DFT results

compound  case  method  remark  O 1s BE shift (initial state only) vs. mean O BE of the defect-free film [eV]  O 1s BE shift (initial state only, same atom, defective minus pristine) [eV]
amorphous indium gallium zinc oxide with an atomic ratio of In:Ga:Zn = 2:1:1  O atom (bonded to 1 In, 1 Ga and 2 Zn; to 2 In, 1 Ga and 1 Zn without the defect; 3.21 Å from the defect) at an O vacancy holding one H (charge -1; as H on metal; the missing O was bonded to 1 In, 1 Ga and 1 Zn; nearest metals Zn at 1.9 Å, In at 2.2 Å, Ga at 2.4 Å, Ga at 3.0 Å and Ga at 3.4 Å)  r²SCAN  not checked against measurements; a learned potential made the glass; metals trap two of the electrons, and in HSE06 such forms are almost never as stable as charge +1; includes a lasting rearrangement of the glass; without the cell's charged background, about 0.2 eV higher per unit of positive charge; with the core hole its sign may differ  -0.19  -0.40
a-InGaZnO4 (cooling rate 3 K/ps)  O atom (of a hydroxyl; neighbours In at 2.19 Å (which has 6 O), In at 2.21 Å (6 O), In at 2.26 Å (6 O); H at 1.021 Å; 1.02 Å from the defect) at interstitial H (charge +1; as a hydroxyl; nearest metals Ga at 2.5 Å, Ga at 2.6 Å, In at 2.6 Å, In at 2.7 Å and In at 2.7 Å)  r²SCAN  not checked against measurements; a learned potential made the glass; without the cell's charged background, about 0.2 eV higher per unit of positive charge; with the core hole its sign may differ  0.39  1.10
amorphous In-Ga oxide (In:Ga = 2:1)  O atom (bonded to 1 In and 3 Ga; 3.92 Å from the defect) at an O vacancy holding one H (charge +1; as H on metal; the missing O was bonded to 2 In and 1 Ga; nearest metals Ga at 1.9 Å, In at 2.0 Å, In at 2.1 Å, Ga at 3.4 Å and In at 3.6 Å)  r²SCAN  not checked against measurements; a learned potential made the glass; without the cell's charged background, about 0.2 eV higher per unit of positive charge; with the core hole its sign may differ  -0.11  0.03
amorphous indium gallium zinc oxide with an atomic ratio of In:Ga:Zn = 1:1:2  O atom (bonded to 1 In and 2 Ga; 2.82 Å from the defect) at interstitial H (charge +1; as a hydroxyl; nearest metals Ga at 2.3 Å, Zn at 2.4 Å, Ga at 2.7 Å, Zn at 2.9 Å and Ga at 3.6 Å)  r²SCAN  not checked against measurements; a learned potential made the glass; without the cell's charged background, about 0.2 eV higher per unit of positive charge; with the core hole its sign may differ  0.15  -0.10
amorphous indium gallium zinc oxide with an atomic ratio of In:Ga:Zn = 5:1:6  O atom (bonded to 3 In and 1 Zn; 3.19 Å from the defect) at an O vacancy holding two H (charge 0; as two H on metals; the missing O was bonded to 1 In, 1 Ga and 1 Zn; nearest metals Zn at 1.9 Å, Ga at 1.9 Å, In at 2.3 Å, Zn at 3.4 Å and Zn at 3.5 Å)  r²SCAN  not checked against measurements; a learned potential made the glass; with the core hole its sign may differ  0.07  -0.01
amorphous indium gallium zinc oxide with an atomic ratio of In:Ga:Zn = 4:1:1  O atom (bonded to 2 In and 1 Ga; 2.82 Å from the defect) at interstitial H (charge -1; as a hydroxyl; nearest metals In at 2.4 Å, In at 2.4 Å, In at 2.5 Å, In at 2.9 Å and Ga at 3.0 Å)  r²SCAN  not checked against measurements; a learned potential made the glass; metals trap two of the electrons, and in HSE06 such forms are almost never as stable as charge +1; includes a lasting rearrangement of the glass; without the cell's charged background, about 0.2 eV higher per unit of positive charge; with the core hole its sign may differ  0.07  -0.29
amorphous ternary oxide containing gallium and zinc in a mole ratio of 2 to 1  O atom (bonded to 3 Ga; 2.75 Å from the defect) at an O vacancy holding two H (charge 0; as two H on metals; the missing O was bonded to 3 Ga; nearest metals Ga at 1.6 Å, Ga at 2.2 Å, Ga at 3.1 Å, Zn at 3.2 Å and Ga at 3.3 Å)  r²SCAN  not checked against measurements; a learned potential made the glass; with the core hole its sign may differ  0.18  -0.09
amorphous In2O3 (a-In2O3)  O atom (bonded to 4 In; 3.65 Å from the defect) at an O vacancy (charge +2; the missing O was bonded to 3 In; nearest metals In at 2.1 Å, In at 2.1 Å, In at 2.3 Å, In at 3.5 Å and In at 3.6 Å)  r²SCAN  not checked against measurements; a learned potential made the glass; includes a lasting rearrangement of the glass; without the cell's charged background, about 0.2 eV higher per unit of positive charge; with the core hole its sign may differ  0.13  -0.43